Relaxed structures from a DFT study of an ordered monolayer of the phosphonic acid C18H39O3P (R-PO(OH)2 → RPO3H* + ½ H2, R = octadecyl) on bare WC(0001), ending in W

They can include metastable forms, forms that only their symmetry keeps from distorting, and reference structures, such as a clean host or a free molecule. Many lattices were held, and may come from another functional. Learned potentials proposed many of the starting structures, and made any amorphous part.

A slab (27 C, 38 H, 3 O, 1 P and 12 W atoms), relaxed in rev-vdW-DF2 with the first 9 atoms held:
81
Lattice="-2.5176 -4.3607 0 2.5176 -4.3607 0 0 0 54" pbc="T T F"
W 0 -5.814 1
W 0 -2.907 1
W 0 0 1
C -0.839 -4.361 2.416
C 1.678 -2.907 2.416
C -0.839 -1.454 2.416
W 0 -5.814 3.833
W 0 -2.907 3.833
W 0 0 3.833
C -0.839 -4.36 5.257
C 1.679 -2.907 5.256
C -0.839 -1.453 5.257
W 0.001 -5.815 6.684
W 2.516 -4.361 6.684
W 0.001 -2.906 6.683
C -0.837 -7.267 8.125
C 1.677 -5.81 8.124
C -0.838 -4.364 8.124
W -0.005 -5.814 9.521
W -2.509 -4.354 9.515
W -0.003 -2.909 9.493
O -0.169 -5.743 11.697
O -2.331 -4.237 11.726
O 0.032 -3.174 11.835
H 1.012 -3.37 11.943
P -0.898 -4.497 12.19
H 1.006 -5.589 13.982
C -0.916 -4.596 13.993
H -1.602 -5.436 14.209
H -1.388 -3.685 14.402
C 0.458 -4.871 14.621
H 1.063 -3.944 14.628
H -0.28 -6.355 16.001
C 0.337 -5.434 16.039
H -0.265 -2.078 16.025
C 1.679 -5.762 16.69
H -0.223 -4.725 16.68
H -0.231 -0.479 16.776
H -1.585 -2.977 17.969
H 0.947 -3.041 18.034
C -0.978 -2.054 18.064
H 0.963 -5.748 18.734
C 0.36 -2.396 18.717
H -1.562 -5.83 18.839
H -0.375 -4.021 19.94
H 2.148 -4.068 20.032
C 0.217 -3.093 20.069
C 1.555 -3.437 20.722
H -0.375 -2.454 20.753
H -0.372 -6.87 20.861
H 0.821 -5.082 21.921
H -1.689 -5.118 22.019
C 1.41 -4.154 22.064
C -2.289 -4.5 22.716
H 0.814 -3.526 22.755
H -1.704 -3.571 22.869
H -0.496 -1.802 23.897
H -0.493 -6.19 24.013
C 0.084 -0.87 24.05
C -1.097 -5.572 24.706
H 1.998 -4.614 24.743
H -0.517 -4.64 24.86
H 0.692 -2.876 25.88
H 0.693 -7.264 26.014
C -1.247 -6.304 26.038
C 0.085 -6.647 26.703
H 0.662 -1.329 26.73
H 0.666 -5.717 26.864
H 1.866 -3.952 27.871
C -0.08 -7.378 28.035
H -0.658 -3.981 28.053
H -0.702 -6.764 28.714
C -1.275 -3.351 28.723
H -0.696 -2.419 28.874
H -2.033 -4.986 29.915
H 0.501 -5.032 30.103
C -1.45 -4.058 30.068
H 0.456 -7.785 30.735
C -0.122 -4.387 30.745
H 0.455 -3.47 30.947
H -0.268 -4.907 31.704

A slab (27 C, 38 H, 3 O, 1 P and 12 W atoms), relaxed in rev-vdW-DF2 with the first 9 atoms held:
81
Lattice="-2.5176 -4.3607 0 2.5176 -4.3607 0 0 0 54" pbc="T T F"
W 0 -5.814 1
W 0 -2.907 1
W 0 0 1
C -0.839 -4.361 2.416
C 1.678 -2.907 2.416
C -0.839 -1.454 2.416
W 0 -5.814 3.833
W 0 -2.907 3.833
W 0 0 3.833
C -0.839 -4.36 5.256
C 1.679 -2.907 5.256
C -0.839 -1.453 5.257
W 0 -5.813 6.684
W -2.517 -4.36 6.682
W 0 -2.907 6.685
C 1.677 -5.815 8.124
C -0.834 -4.359 8.125
C 1.676 -2.904 8.123
W -0.001 -5.82 9.517
W 2.517 -4.359 9.49
W 0.001 -2.903 9.524
O -0.002 -6.029 11.736
O -0.153 -2.812 11.715
O -2.292 -4.254 11.784
H -1.65 -5.015 11.917
P -1.601 -2.801 12.193
H 1.478 -3.83 13.997
C -1.602 -2.896 13.996
H -0.928 -3.739 14.235
H -1.115 -1.985 14.389
C -0.464 -7.489 14.627
H -1.04 -6.544 14.629
C -0.343 -8.049 16.047
H -2.255 -4.616 16.007
H 0.253 -4.681 16.056
H 0.23 -7.347 16.683
C 0.837 -4.007 16.714
H 0.235 -3.081 16.809
H 1.598 -5.586 17.977
H -0.934 -5.641 18.099
C 0.998 -4.661 18.087
H 1.591 -3.997 18.746
C -0.326 -5.001 18.77
H -0.915 -4.073 18.913
H 0.434 -6.635 19.968
C -0.151 -5.705 20.116
H 0.427 -2.306 20.128
C -1.471 -6.046 20.805
H 0.462 -5.072 20.787
H -2.05 -5.115 20.969
H 1.802 -3.343 21.976
H -0.719 -3.372 22.132
C 1.221 -2.413 22.139
H -0.682 -6.154 22.82
C -0.103 -2.759 22.819
H -0.681 -1.828 22.988
H 0.645 -4.428 23.977
H -1.874 -4.46 24.132
C 0.065 -3.498 24.146
C -1.26 -3.847 24.821
H 0.679 -2.885 24.834
H 0.678 -7.278 24.99
H -0.51 -5.515 25.979
C -1.091 -4.586 26.148
H -0.509 -1.195 26.142
H -0.477 -3.972 26.835
C 0.104 -0.575 26.826
H 2.038 -4.008 26.99
H 0.858 -2.234 27.993
H 0.863 -6.64 28.167
C 0.277 -1.304 28.157
C 1.473 -6.009 28.841
H -1.625 -5.045 28.837
H 0.887 -5.081 28.992
H -0.291 -3.289 30.03
H -0.307 -7.691 30.223
C -0.871 -2.359 30.184
C 0.319 -7.048 30.863
H -0.258 -1.728 30.852
H -0.256 -6.129 31.068
H 0.469 -7.57 31.821

A slab (27 C, 38 H, 3 O, 1 P and 12 W atoms), relaxed in rev-vdW-DF2 with the first 9 atoms held:
81
Lattice="-2.5176 -4.3607 0 2.5176 -4.3607 0 0 0 54" pbc="T T F"
W 0 -5.814 1
W 0 -2.907 1
W 0 0 1
C -0.839 -4.361 2.416
C 1.678 -2.907 2.416
C -0.839 -1.454 2.416
W 0 -5.814 3.833
W 0 -2.907 3.833
W 0 0 3.833
C 1.678 -5.814 5.257
C -0.84 -4.361 5.257
C 1.678 -2.907 5.256
W -0.002 -5.815 6.684
W 2.517 -4.359 6.683
W 0 -2.908 6.683
C -0.836 -7.269 8.124
C 1.673 -5.813 8.124
C -0.841 -4.364 8.125
W 0.001 -5.811 9.523
W -0.002 -2.903 9.493
W -0.001 -0.01 9.515
O 0.143 -5.717 11.713
O 0.004 -0.219 11.713
O -0.239 -2.798 11.828
H -0.9 -3.549 11.927
P 1.591 -5.697 12.189
C 1.567 -5.626 13.995
H -1.506 -4.728 14.099
H 0.936 -4.746 14.225
H 1.021 -6.51 14.373
H 0.984 -2.061 14.59
C 0.42 -1.111 14.662
C 0.297 -0.662 16.12
H 2.198 -4.102 16.153
H -0.309 -4.02 16.18
H -0.265 -1.419 16.704
H -0.272 -5.664 16.829
C -0.883 -4.74 16.798
C -1.035 -4.17 18.208
H -1.653 -3.251 18.161
H 0.882 -3.171 18.227
H -1.605 -4.882 18.837
C 0.295 -3.843 18.884
H 0.898 -4.768 18.981
H -0.457 -6.562 20.25
H -0.467 -2.266 20.152
C 0.136 -3.19 20.257
H -0.449 -3.856 20.919
C 1.466 -2.847 20.926
H 2.062 -3.773 21.055
H -1.805 -5.587 22.145
C -1.21 -6.512 22.278
H 0.716 -5.525 22.261
C 0.121 -6.165 22.942
H 0.714 -2.794 22.956
H 0.715 -7.09 23.079
H -0.631 -4.536 24.154
C -0.038 -5.462 24.29
H 1.891 -4.48 24.272
H -0.633 -6.101 24.97
C 1.293 -5.115 24.955
H -0.633 -1.681 25.096
H 0.545 -3.479 26.16
C 1.136 -4.406 26.3
H -1.972 -3.42 26.291
C -0.051 -8.423 26.968
H 0.537 -5.041 26.982
H -1.977 -4.99 27.099
H -0.799 -6.799 28.188
C -0.212 -7.73 28.32
H -0.797 -2.391 28.336
H 1.702 -4.011 28.989
C -1.402 -3.038 29
H -0.815 -3.969 29.127
H 0.369 -5.784 30.228
C 0.948 -6.718 30.359
H 0.385 -1.389 30.416
H 0.335 -7.363 31.015
C -0.24 -2.047 31.043
H 0.335 -2.969 31.226
H -0.389 -1.547 32.012

A slab (57 C, 76 H, 6 O, 2 P and 28 W atoms), relaxed in rev-vdW-DF2 with the first 21 atoms held:
169
Lattice="-7.5529 -7.2678 0 2.5176 -4.3607 0 0 0 54" pbc="T T F"
W -5.035 -8.721 1
W -2.518 -7.268 1
W -5.035 -5.814 1
W 0 -5.814 1
W -2.518 -4.361 1
W 0 -2.907 1
W 0 0 1
C -3.357 -8.721 2.416
C -5.874 -7.268 2.416
C -0.839 -7.268 2.416
C -3.357 -5.814 2.416
C -0.839 -4.361 2.416
C 1.678 -2.907 2.416
C -0.839 -1.454 2.416
W -5.035 -8.721 3.833
W -2.518 -7.268 3.833
W -5.035 -5.814 3.833
W 0 -5.814 3.833
W -2.518 -4.361 3.833
W 0 -2.907 3.833
W 0 0 3.833
C -3.356 -8.721 5.257
C -5.875 -7.267 5.256
C -0.838 -7.268 5.261
C -3.355 -5.814 5.26
C -0.84 -4.362 5.26
C 1.676 -2.908 5.256
C -0.841 -1.454 5.259
W -5.036 -8.722 6.681
W -2.515 -7.266 6.688
W -5.032 -5.812 6.683
W 0 -5.814 6.691
W -2.518 -4.36 6.693
W 2.516 -4.361 6.683
W -0.002 -2.907 6.687
C -3.346 -8.719 8.113
C -5.883 -7.255 8.108
C -0.841 -7.27 8.137
C -3.351 -5.813 8.133
C -0.84 -4.357 8.132
C 1.668 -2.919 8.114
C -0.834 -1.449 8.132
W -5.039 -8.718 9.448
W -5.019 -11.609 9.532
W -2.544 -7.285 9.524
W -5.043 -5.824 9.504
W -0.004 -5.815 9.503
W -2.513 -4.358 9.535
W 0.007 -2.899 9.523
O -2.664 -4.228 11.705
O 2.371 -4.236 11.689
O 0 -3.104 11.728
O -2.542 -7.499 11.764
H -4.074 -6.42 11.94
O -4.766 -5.694 11.871
O 0.242 -5.671 11.863
H -1.619 -2.063 11.969
P -4.096 -4.232 12.232
P 0.941 -4.209 12.211
H -2.192 -5.364 13.944
H 0.398 -0.826 13.858
C -3.994 -4.168 14.034
C 1.059 -4.085 14.008
H -1.119 -7.505 14.242
H 1.319 -3.024 14.169
H -2.495 -8.605 14.456
H 0.063 -4.238 14.457
C -3.029 -5.195 14.647
C -0.372 -0.624 14.623
H -3.54 -6.169 14.764
H -0.803 -1.605 14.905
H -4.338 -10.615 15.523
H -5.385 -8.303 15.58
C -7.248 -7.243 15.832
H -0.663 -5.897 15.803
H -2.007 -3.722 15.839
C -2.464 -4.721 15.989
C -6.1 -8.076 16.397
C -1.411 -5.655 16.583
H 2.08 -4.132 16.628
H -6.485 -9.056 16.744
H -3.284 -4.567 16.717
H -1.875 -6.62 16.864
H -4.956 -6.417 17.183
H -3.489 -8.457 17.303
C -5.355 -7.388 17.539
H -0.266 -4.069 17.495
H -1.37 -1.805 17.509
C -0.685 -5.054 17.786
C -4.213 -8.225 18.11
H -6.068 -7.141 18.349
C 0.439 -5.935 18.328
H -4.608 -9.204 18.447
H -1.412 -4.842 18.594
H -2.492 -2.548 18.651
H -3.089 -6.569 18.937
H -4.136 -4.258 19.034
H 1.6 -4.31 19.162
H 0.534 -2.015 19.195
C -3.484 -7.548 19.27
C 1.202 -5.292 19.487
C -2.343 -8.387 19.841
C -0.169 -1.789 20.02
H -4.209 -7.32 20.075
H -2.738 -9.367 20.176
H 0.497 -5.069 20.313
H -0.566 -2.768 20.353
H -1.216 -6.734 20.67
H -6.566 -7.419 20.838
H -2.271 -4.434 20.752
H -5.104 -9.476 20.901
C -1.611 -7.713 21.001
C 0.591 -1.131 21.171
C -2.986 -4.195 21.565
C -5.816 -9.25 21.718
H -2.333 -7.487 21.809
H -3.384 -5.171 21.908
H -0.116 -0.902 21.994
H 1.341 -2.96 22.052
H -1.841 -2.545 22.373
H -4.675 -7.602 22.538
H -0.385 -4.606 22.457
H -3.205 -9.654 22.624
C -2.239 -3.52 22.714
C -5.069 -8.582 22.873
C -1.096 -4.366 23.272
C -3.924 -9.424 23.435
H -2.952 -3.285 23.528
H -1.494 -5.341 23.618
H -5.785 -8.351 23.687
H -4.318 -10.402 23.773
H 0.054 -2.717 24.075
H -2.791 -7.768 24.249
H 1.51 -4.777 24.166
H -3.841 -5.462 24.358
C -0.345 -3.691 24.419
C -3.186 -8.745 24.589
C 0.796 -4.538 24.98
C -4.56 -5.221 25.164
H -1.057 -3.453 25.232
H 0.395 -5.513 25.321
H -3.908 -8.509 25.396
H -4.957 -6.194 25.513
H -5.601 -10.164 25.787
H -6.669 -7.858 25.909
H -3.423 -3.56 25.958
H -1.971 -5.631 26.091
C 1.542 -3.865 26.131
C -3.822 -4.531 26.312
C 0.151 -0.357 26.708
C -2.682 -5.364 26.897
H 0.824 -3.618 26.936
H -0.257 -1.334 27.033
H -2.025 -8.642 27.115
H -3.086 -6.324 27.273
H -3.749 -10.353 27.556
H -1.527 -3.697 27.645
H -4.806 -8.062 27.7
H -0.072 -5.785 27.819
C -6.681 -6.964 27.882
C -1.927 -4.657 28.023
C -5.567 -7.831 28.464
C -0.792 -5.498 28.603
H -4.9 -11.089 28.672
H -5.965 -8.792 28.831
H -2.639 -4.39 28.826
H -1.177 -6.429 29.05
H -5.058 -7.333 29.304
H -0.238 -4.955 29.385

A slab (57 C, 76 H, 6 O, 2 P and 28 W atoms), relaxed in rev-vdW-DF2 with the first 21 atoms held:
169
Lattice="-7.5529 -7.2678 0 2.5176 -4.3607 0 0 0 54" pbc="T T F"
W -5.035 -8.721 1
W -2.518 -7.268 1
W -5.035 -5.814 1
W 0 -5.814 1
W -2.518 -4.361 1
W 0 -2.907 1
W 0 0 1
C -3.357 -8.721 2.416
C -5.874 -7.268 2.416
C -0.839 -7.268 2.416
C -3.357 -5.814 2.416
C -0.839 -4.361 2.416
C 1.678 -2.907 2.416
C -0.839 -1.454 2.416
W -5.035 -8.721 3.833
W -2.518 -7.268 3.833
W -5.035 -5.814 3.833
W 0 -5.814 3.833
W -2.518 -4.361 3.833
W 0 -2.907 3.833
W 0 0 3.833
C -3.356 -8.722 5.258
C -5.875 -7.267 5.257
C -0.839 -7.268 5.26
C -3.356 -5.815 5.259
C -0.84 -4.361 5.26
C 1.678 -2.908 5.257
C -0.841 -1.453 5.259
W -5.035 -8.722 6.683
W -2.515 -7.268 6.687
W -5.033 -5.815 6.685
W -0.001 -5.813 6.692
W -2.518 -4.36 6.688
W 2.516 -4.36 6.685
W -0.001 -2.907 6.685
C -3.345 -8.724 8.116
C -5.885 -7.258 8.115
C -0.84 -7.266 8.136
C -3.348 -5.819 8.128
C -0.837 -4.36 8.126
C 1.672 -2.922 8.113
C -0.845 -1.444 8.134
W -5.032 -8.726 9.455
W -7.535 -7.254 9.54
W -2.54 -7.293 9.527
W -5.036 -5.828 9.508
W -0.012 -5.801 9.529
W -2.515 -4.365 9.511
W 0.004 -2.887 9.496
O 0.101 -5.701 11.74
O -2.592 -4.253 11.704
O -0.022 -0.249 11.699
O -2.474 -7.486 11.758
O -0.311 -2.815 11.772
O -4.702 -5.674 11.905
H -1.02 -3.526 11.885
H -4.008 -6.398 11.961
P -4.03 -4.21 12.242
P -0.956 -1.344 12.188
H 1.229 -2.134 13.674
H -2.029 -5.168 14.029
C -3.92 -4.109 14.04
C -0.792 -1.399 13.986
H -6.402 -7.737 14.249
H -1.086 -7.429 14.237
H -1.33 -2.298 14.34
H 1.223 -4.88 14.425
C 0.696 -1.468 14.379
H -2.419 -8.579 14.459
H -3.374 -6.111 14.684
C -2.929 -5.098 14.669
H -4.642 -9.973 15.358
C 0.923 -1.984 15.798
H 0.44 -2.977 15.902
H -0.632 -5.742 15.976
H -2.096 -3.66 16.047
C -5.148 -9.38 16.146
H -4.674 -8.378 16.123
C -2.51 -4.686 16.083
H 0.422 -1.325 16.534
C -1.465 -5.618 16.695
H -3.396 -4.63 16.743
H -1.9 -6.628 16.832
H -5.401 -6.302 17.034
H -5.353 -11.044 17.509
C -4.898 -10.034 17.504
H -1.53 -1.802 17.84
H -2.979 -9.124 17.903
C -5.934 -5.781 17.855
H -0.475 -4.105 17.88
C -0.895 -5.119 18.023
H -5.422 -9.464 18.296
C 0.185 -6.036 18.593
H -3.623 -7.023 18.688
H -1.712 -5.005 18.762
H -2.756 -2.687 18.752
H -6.079 -7.535 19.11
C -5.668 -6.509 19.17
C -4.185 -6.572 19.53
H -3.793 -5.542 19.638
H 1.222 -4.522 19.74
H 0.157 -2.223 19.698
C 0.796 -5.531 19.899
H -6.223 -6.011 19.989
H -1.835 -7.8 20.32
C -0.642 -2.096 20.456
H -1.068 -3.105 20.61
H -4.273 -8.393 20.691
H -0.003 -5.405 20.656
C -3.896 -7.359 20.807
C -2.414 -7.394 21.173
H -2.048 -6.359 21.32
H -5.721 -9.963 21.582
H -7.135 -7.866 21.604
H -4.472 -6.924 21.647
C -0.026 -1.6 21.762
H -2.563 -4.277 21.961
H -4.99 -4.894 22.269
C 1.032 -2.54 22.334
C -2.118 -8.218 22.424
H 0.584 -3.538 22.503
H -0.828 -1.456 22.513
C -3.157 -3.88 22.808
H -2.801 -2.843 22.965
H -2.709 -7.823 23.273
H -4.07 -10.441 23.474
H -5.442 -8.308 23.458
C -5.901 -9.3 23.634
H -0.797 -5.137 23.633
H -3.225 -5.746 23.898
C -2.875 -4.707 24.06
C -4.857 -10.243 24.228
H 2.229 -3.956 24.439
H 0.85 -1.86 24.38
C -1.402 -4.728 24.467
H -1.047 -3.69 24.617
H -3.48 -4.316 24.901
H -3.722 -8.732 25.279
H -1.577 -1.629 25.334
H -4.942 -6.554 25.386
C -4.212 -9.7 25.502
H -1.494 -6.58 25.581
C -1.139 -5.542 25.733
C -5.715 -6.29 26.133
H -5.002 -9.468 26.244
C 0.329 -5.566 26.155
H 0.689 -4.528 26.296
H -6.218 -7.239 26.395
H -1.749 -5.133 26.562
H 0.165 -2.422 27.046
H -4.497 -4.785 27.097
H -3.327 -7.03 27.346
H -2.305 -3.038 27.291
C -5.043 -5.708 27.376
C -1.941 -2.003 27.435
C -0.471 -2.024 27.854
H -3.303 -9.748 28.096
C -4.083 -6.672 28.071
H -0.112 -1.008 28.087
H -0.036 -5.937 28.251
H -4.641 -7.572 28.395
H -0.309 -2.649 28.747
H -2.785 -5.179 28.941
H -1.688 -7.433 29.341
C -3.376 -6.054 29.277
C -2.466 -7.036 30.011
H -4.132 -5.655 29.976
H -3.042 -7.895 30.392
H -1.965 -6.563 30.869

A slab (57 C, 76 H, 6 O, 2 P and 28 W atoms), relaxed in rev-vdW-DF2 with the first 21 atoms held:
169
Lattice="-7.5529 -7.2678 0 2.5176 -4.3607 0 0 0 54" pbc="T T F"
W -5.035 -8.721 1
W -2.518 -7.268 1
W -5.035 -5.814 1
W 0 -5.814 1
W -2.518 -4.361 1
W 0 -2.907 1
W 0 0 1
C -3.357 -8.721 2.416
C -5.874 -7.268 2.416
C -0.839 -7.268 2.416
C -3.357 -5.814 2.416
C -0.839 -4.361 2.416
C 1.678 -2.907 2.416
C -0.839 -1.454 2.416
W -5.035 -8.721 3.833
W -2.518 -7.268 3.833
W -5.035 -5.814 3.833
W 0 -5.814 3.833
W -2.518 -4.361 3.833
W 0 -2.907 3.833
W 0 0 3.833
C -5.871 -10.174 5.261
C -3.358 -8.723 5.262
C -5.873 -7.268 5.263
C -0.841 -7.269 5.256
C -3.36 -5.815 5.26
C -0.84 -4.359 5.255
C -0.837 -1.452 5.256
W -5.033 -8.72 6.698
W -7.547 -7.266 6.688
W -2.522 -7.271 6.685
W -5.038 -5.815 6.696
W 0 -5.812 6.678
W -2.521 -4.362 6.68
W 0.004 -2.904 6.679
C -5.862 -10.175 8.133
C -3.356 -8.726 8.141
C -5.873 -7.275 8.146
C -0.852 -7.278 8.107
C -3.366 -5.818 8.128
C -0.845 -4.344 8.105
C -0.822 -1.444 8.105
W 0.007 -5.819 9.441
W -5.037 -8.739 9.549
W -2.501 -7.243 9.516
W -5.024 -5.822 9.542
W 2.49 -4.37 9.539
W -2.504 -4.34 9.497
W -0.023 -2.899 9.492
O -5.174 -8.893 11.714
O -2.488 -7.048 11.701
O -4.881 -5.909 11.735
O 2.415 -4.25 11.701
O -2.773 -4.468 11.846
H -0.221 -3.838 11.802
O 0.189 -2.929 11.84
H -3.487 -3.763 11.903
P -5.742 -10.213 12.211
P -3.437 -5.952 12.204
H -1.216 -6.615 13.753
C -5.771 -10.26 14.02
C -3.286 -6.019 13.999
H -6.343 -6.829 14.133
H -3.761 -6.969 14.304
H -1.416 -4.958 14.327
H 1.16 -3.868 14.289
H -6.305 -9.359 14.373
C -1.812 -5.986 14.438
H -3.81 -9.459 14.471
H -3.871 -5.2 14.453
C -4.381 -10.389 14.655
H -2.151 -2.944 15.448
C -1.589 -6.484 15.863
H -2.092 -7.465 15.984
H 0.405 -5.666 16.109
C -4.432 -10.692 16.158
H -5.02 -7.287 16.158
C -0.108 -6.644 16.202
H -5.027 -11.613 16.32
H -2.073 -5.806 16.591
H -4.973 -5.586 16.634
H -4.969 -9.884 16.694
C -5.554 -6.522 16.756
H -0.47 -3.76 17.175
C -2.391 -2.854 17.598
H -2.939 -3.813 17.694
H -0.366 -2.126 17.843
C -0.918 -3.083 17.93
H -3.572 -7.881 18.013
C -5.508 -6.948 18.225
H -6.083 -7.886 18.356
H -0.319 -6.539 18.353
H -3.506 -6.214 18.593
C -4.068 -7.164 18.698
H -6.007 -6.19 18.86
H 1.208 -4.589 18.946
C -0.713 -3.665 19.327
H -1.273 -4.619 19.41
H 1.312 -2.954 19.608
C 0.75 -3.906 19.688
H -1.988 -8.591 19.8
C -3.92 -7.673 20.132
H -1.169 -2.987 20.076
H -4.477 -8.624 20.245
H -1.904 -6.939 20.422
C -2.457 -7.895 20.524
H 0.332 -1.057 20.746
H -4.391 -6.96 20.836
C 0.928 -4.483 21.092
H 0.363 -5.434 21.17
H -4.602 -11.047 21.397
C -0.133 -0.368 21.477
H -2.855 -4.994 21.569
H 0.463 -3.8 21.83
C -2.265 -8.439 21.94
H -2.821 -9.392 22.045
H -2.76 -3.352 22.215
C -3.315 -4.308 22.307
H -5.598 -9.135 22.551
H -2.723 -7.743 22.669
C 0.029 -0.937 22.887
H -0.535 -1.888 22.964
H -5.504 -7.496 23.202
C -6.068 -8.448 23.281
H -1.197 -5.796 23.35
H 2.076 -4.61 23.617
C -3.122 -4.872 23.715
H -3.682 -5.825 23.806
H -1.098 -4.157 24.002
C -1.658 -5.11 24.087
H -3.986 -9.956 24.353
H -3.581 -4.185 24.452
C -5.908 -9.015 24.689
H 1.077 -2.696 24.769
H -3.884 -8.314 24.997
C -4.452 -9.263 25.081
H -2.071 -2.248 25.147
H -6.374 -8.326 25.42
C -1.479 -5.678 25.495
H -2.042 -6.63 25.579
H 0.544 -4.968 25.795
C -0.019 -5.919 25.879
H -4.884 -6.403 26.17
H -1.943 -4.991 26.229
C -4.292 -9.825 26.492
H -4.857 -10.775 26.573
H -4.787 -4.757 26.802
C -5.354 -5.706 26.891
H -0.444 -3.065 26.953
H -4.763 -9.134 27.218
C 0.153 -6.484 27.29
H -2.929 -3.073 27.375
H -0.339 -1.418 27.582
C -0.906 -2.366 27.677
H -3.249 -7.198 27.991
H -0.311 -5.793 28.02
C -5.194 -6.257 28.308
H -5.764 -7.202 28.394
C -3.734 -6.497 28.691
H -3.16 -5.555 28.662
H 1.211 -3.852 28.761
H -5.659 -5.557 29.027
C -0.733 -2.916 29.094
H -1.301 -3.861 29.187
H -6.249 -9.481 29.439
C 0.73 -3.154 29.467
H -3.64 -6.914 29.706
H -1.193 -2.214 29.815
H 0.83 -3.577 30.478

A slab (30 C, 38 H, 3 O, 1 P and 16 W atoms), relaxed in rev-vdW-DF2 with the first 12 atoms held:
88
Lattice="-5.0353 -2.9071 0 2.5176 -4.3607 0 0 0 54" pbc="T T F"
W -2.518 -4.361 1
W 0 -2.907 1
W -2.518 -1.454 1
W 0 0 1
C -0.839 -4.361 2.416
C -3.357 -2.907 2.416
C 1.678 -2.907 2.416
C -0.839 -1.454 2.416
W -2.518 -4.361 3.833
W 0 -2.907 3.833
W -2.518 -1.454 3.833
W 0 0 3.833
C -0.84 -4.36 5.258
C -3.357 -2.906 5.258
C 1.678 -2.907 5.258
C -0.839 -1.453 5.259
W -2.52 -4.36 6.686
W 2.516 -4.359 6.687
W 0.001 -2.907 6.685
W -2.516 -1.453 6.688
C -0.828 -4.358 8.12
C -3.368 -2.896 8.117
C 1.666 -2.922 8.123
C -0.834 -1.448 8.134
W -2.511 -4.372 9.457
W -5.015 -2.898 9.542
W -0.021 -2.903 9.521
W -2.527 -1.461 9.509
O -0.243 -2.837 11.723
O 0.067 -0.209 11.713
O 0.26 -5.632 11.934
H -0.012 -4.666 11.994
P -0.649 -1.446 12.237
H -3.482 -5.303 13.562
H -3.406 -3.595 13.996
C -0.378 -1.509 14.02
C -3.895 -4.551 14.261
H -0.921 -2.387 14.413
H -0.794 -0.609 14.505
H -1.677 -5.907 15.109
H -1.49 -4.231 15.63
C -3.531 -4.956 15.689
C -2.026 -5.173 15.862
H 0.971 -2.986 15.949
H -3.889 -4.196 16.41
H -2.31 -2.26 16.669
H 0.417 -4.945 17.188
C -1.632 -5.645 17.26
C -0.13 -5.881 17.42
H -2.176 -6.581 17.495
H -1.971 -4.905 18.011
H -0.414 -2.975 18.228
C -2.256 -1.999 18.817
H -0.208 -1.301 18.754
H -2.803 -2.935 19.048
C -0.755 -2.238 18.981
H -0.078 -5.622 19.569
H 1.479 -3.689 19.788
H -3.357 -4.923 20.318
C -0.367 -2.722 20.377
C 1.134 -2.955 20.543
H -0.912 -3.66 20.604
H -0.711 -1.987 21.131
H -4.183 -2.954 21.351
H -1.466 -5.642 21.884
C 1.523 -3.44 21.939
C -2.011 -6.582 22.106
H 0.978 -4.378 22.164
H 1.179 -2.706 22.693
H -2.29 -3.665 22.925
C -4.146 -2.708 23.503
H -2.103 -1.995 23.469
C -2.646 -2.938 23.681
H 0.346 -0.742 23.721
H -1.98 -6.338 24.256
H -0.403 -4.372 24.512
C -2.27 -3.432 25.078
H -0.234 -2.7 25.054
H -2.806 -4.379 25.285
C -0.769 -3.647 25.265
H -2.635 -2.709 25.833
H -1.008 -0.684 26.095
C -0.391 -4.135 26.665
H 1.656 -3.382 26.706
C 1.114 -4.334 26.839
H -0.921 -5.083 26.872
H -0.761 -3.41 27.414
H 1.362 -4.722 27.84

A slab (30 C, 38 H, 3 O, 1 P and 16 W atoms), relaxed in rev-vdW-DF2 with the first 12 atoms held:
88
Lattice="-5.0353 -2.9071 0 2.5176 -4.3607 0 0 0 54" pbc="T T F"
W -2.518 -4.361 1
W 0 -2.907 1
W -2.518 -1.454 1
W 0 0 1
C -0.839 -4.361 2.416
C -3.357 -2.907 2.416
C 1.678 -2.907 2.416
C -0.839 -1.454 2.416
W -2.518 -4.361 3.833
W 0 -2.907 3.833
W -2.518 -1.454 3.833
W 0 0 3.833
C -0.84 -4.36 5.258
C -3.357 -2.906 5.259
C 1.678 -2.907 5.26
C -0.839 -1.453 5.258
W 0.001 -5.812 6.686
W -2.519 -4.361 6.688
W 0 -2.905 6.687
W -0.001 -0.001 6.685
C -0.844 -4.346 8.117
C -3.365 -2.916 8.12
C 1.671 -2.909 8.134
C -0.82 -1.45 8.123
W -2.511 -7.248 9.522
W -2.507 -4.357 9.509
W -0.018 -2.92 9.541
W -2.512 -1.464 9.457
O -2.461 -7.023 11.724
O 0.146 -3.064 11.712
O -2.804 -4.495 11.933
H -3.503 -3.775 11.997
P 1.575 -3.067 12.239
H -1.232 -1.087 13.565
H -0.228 -4.654 14.004
C 1.492 -3.332 14.022
C 0.845 -4.712 14.266
H -2.511 -6.212 14.414
H 0.924 -2.519 14.507
H -1.625 -2.95 15.114
H -3.159 -2.26 15.651
C -1.499 -0.869 15.693
C -2.074 -2.276 15.872
H -0.42 -0.884 15.947
H 0.549 -4.535 16.415
H -1.936 -4.933 16.667
H -3.486 -4.278 17.206
C -1.853 -2.856 17.268
C -2.399 -4.274 17.427
H -0.768 -2.856 17.495
H -2.317 -2.193 18.023
H -2.25 -6.94 18.21
C -2.167 -4.864 18.818
H 1.239 -3.381 18.758
C -2.709 -6.284 18.974
H -1.08 -4.86 19.038
H -2.628 -4.206 19.579
H -0.036 -1.685 19.751
H -1.58 -1.035 20.307
C -2.47 -6.877 20.362
C -0.492 -1.03 20.518
H -3.9 -2.511 20.578
H -2.929 -6.222 21.127
H -0.335 -3.701 21.297
H -1.876 -3.047 21.859
C -0.246 -1.624 21.904
C -0.787 -3.044 22.065
H 0.842 -1.62 22.115
H -0.7 -0.968 22.671
H -0.64 -5.712 22.86
H -2.174 -5.045 23.423
C -0.536 -3.632 23.453
C -1.085 -5.047 23.626
H 0.553 -3.632 23.656
H -0.983 -2.969 24.218
H -3.467 -3.355 24.44
H -2.483 -7.03 24.985
C -0.833 -5.63 25.016
H 0.257 -5.64 25.215
C -3.913 -2.679 25.197
H -1.272 -4.959 25.779
H 1.195 -2.45 26.021
C -3.678 -3.256 26.593
H -0.319 -1.745 26.628
H -2.591 -3.273 26.8
C 0.776 -1.753 26.765
H -4.12 -2.576 27.345
H 0.984 -2.163 27.766
